* [AuCl2(H2O)2]⁺(aq), square planar, S = 0: ωB97M-V/SMD//B3LYP-D4 with no outer waters WBO(Au–Cl) 0.62, Wiberg bond index (WBI) of the Au–water bond 0.26